First-principles data

formula  functional  remark  Gibbs free energy of reaction at 100 °C and 1 bar [kJ mol⁻¹]  Gibbs free energy of reaction at 200 °C and 1 bar [kJ mol⁻¹]  Gibbs free energy of reaction at 300 °C and 1 bar [kJ mol⁻¹]  Gibbs free energy of reaction at 400 °C and 1 bar [kJ mol⁻¹]
the gas-phase silylation BBr3 + Si2H6 → BBr2SiH3 + SiH3Br  ωB97M-V//ωB97X-D3(BJ)  not checked against measurements  -17.5  -18.8  -20.0  -21.1